Q: What does MACE-MPA-0 (machine-learned potential) give for Cs_Rb^{0} in CsRbTl2I4 in P2/m (32-atom supercell, elemental reference states)?
A: The defect formation enthalpy ΔHf is -0.1 eV.

Q: What does r2SCAN give for Mn_Ta in tantalum tetratelluride in C2/c (substituted fraction x = 1/6) (remark: doubtful: it includes the strain energy of another functional's geometry)?
A: The substitution energy E_sub is 1.1 eV.

Task: estimate the r2SCAN result for wolframite-type nickel molybdate(001) surface (9.7 Å slab) (remark: not the ground state).
Answer: ionisation energy 6.8 eV

Task: estimate the r2SCAN result for Ta_Hf (8-fold site) in Hf5CuPb3 in P63/mcm (10% Ta doping).
Answer: density of states within about 0.4 eV of the Fermi energy 0.652 states/eV per atom